Calculated properties

crystal & case & method & shortest centre–ligand Mn–I bond distance [angstrom] & maximum Mn–I distance (central atom to ligand) [angstrom] & I-Mn-I bond angle (min.) [°] & maximum bond angle θ(I-Mn-I) [°] \\
\hline
gaseous MnI3 & name: manganese triiodide & ωB97X-D3(BJ) & 2.511 & 2.614 & 76 & 142 \\